DFT results

Formula & Space group & Case & Functional & Computed gap at face [eV] \\
\hline
tetragonal ordered AlSb0.5As0.5(110) & I-42d, no. 122 & top layer Al, then SbAs & r²SCAN+rVV10 & 1.05 \\